Computed values

## Ca2ZnN2 (space group I4/mmm, tetragonal), H interstitial defect, defect formation energy minimized over growth conditions
r2SCAN with HSE06 band edges results
formation energy with the Fermi level at midgap: 0.54 eV

## Ruddlesden-Popper dibarium stannate, O self-interstitial, defect formation energy minimized over growth conditions
r2SCAN with HSE06 band edges results
remark: further charges may be stable
formation energy with the Fermi level at midgap: 1.97 eV

## CaGe(BO3)2 (space group R-3, rhombohedral), La replacing Ca, defect formation energy minimized over growth conditions
r2SCAN with HSE06 band edges results
formation energy with the Fermi level at midgap: 0.47 eV

## CdSe (cadmium(II) selenide) (space group P63mc, hexagonal), Se-on-Cd antisite, Wyckoff position 2a at (0, 0, 0), chemical potentials most favourable to the defect
r2SCAN+rVV10 with HSE06 band edges results
remark: further charges may be stable
formation energy with the Fermi level at midgap: 1.50 eV

## NaPO3NH3 (space group P63), interstitial N, in equilibrium with the phases into which the crystal would decompose
r2SCAN with HSE06 band edges results
formation energy with the Fermi level at midgap: 3.86 eV

## Ba3CaSi2 (space group Ibam, orthorhombic), Si self-interstitial, defect formation energy minimized over growth conditions
r2SCAN with HSE06 band edges results
remark: further charges may be stable
formation energy with the Fermi level at midgap: 1.28 eV

## 4H-carborundum, Fe interstitial defect, defect formation energy minimized over growth conditions
r2SCAN with HSE06 band edges results
formation energy with the Fermi level at midgap: 5.56 eV

## Ca3(BO3)2 (space group R-3c), Ca vacancy, in the growth that favours it most
r2SCAN with HSE06 band edges results
remark: further charges may be stable
formation energy with the Fermi level at midgap: -0.15 eV

## triclinic tungstic oxide, O vacancy, 2i site at (0.22, 0.03, 1.01), under the growth conditions most favorable for the defect
r2SCAN with HSE06 band edges results
remark: further charges may be stable
formation energy with the Fermi level at midgap: -1.13 eV

## La3MgAlS7 (space group P63), interstitial H, in the growth that favours it most
r2SCAN with HSE06 band edges results
remark: further charges may be stable
formation energy with the Fermi level at midgap: 1.53 eV

## Sr2GaTaO6 (strontium gallium tantalate) (space group I4/m, tetragonal), N replacing O, 4e site at (0, 0, 0.25), most favorable growth conditions for the defect
r2SCAN with HSE06 band edges results
remark: further charges may be stable
formation energy with the Fermi level at midgap: 1.43 eV

## Ba2TmNbO6 (space group Fm-3m), Tm on Ba's site, in the growth that favours it most
r2SCAN with HSE06 band edges results
remark: further charges may be stable
formation energy with the Fermi level at midgap: 0.37 eV

## BaHfSi3O9 (space group P-6c2, hexagonal), Al replacing Si, defect formation energy minimized over growth conditions
r2SCAN with HSE06 band edges results
remark: further charges may be stable
formation energy with the Fermi level at midgap: 0.23 eV

## HgGa4As4Se (space group R3m, rhombohedral), H interstitial defect, defect formation energy minimized over growth conditions
r2SCAN+rVV10 with HSE06 band edges results
remark: further charges may be stable
formation energy with the Fermi level at midgap: 1.43 eV

## Zn3BeO4 (space group Pmn21), Li on Zn's site, site 2a at 0 0.15 0, in the growth that favours it most
r2SCAN with HSE06 band edges results
remark: further charges may be stable
formation energy with the Fermi level at midgap: 0.38 eV

## Ba2HfSe2S2 (space group I4/mmm, tetragonal), K replacing Ba, defect formation energy minimized over growth conditions
r2SCAN+rVV10 with HSE06 band edges results
remark: further charges may be stable
formation energy with the Fermi level at midgap: 0.42 eV